DFT results

Crystal; Symmetry; System; Theory; Distance from S to Ga (the 3rd nearest Ga among the neighbors of S and of its starting site) [Å]; Stretching force constant between S and Ga (the 3rd nearest Ga among the neighbors of S and of its starting site) [eV/Å²]
β-gallium oxide; C2/m; S substituting for O, off-site S on a threefold O site with two octahedral Ga neighbors, q = +2; DFT (PBEsol); 2.66; 1.7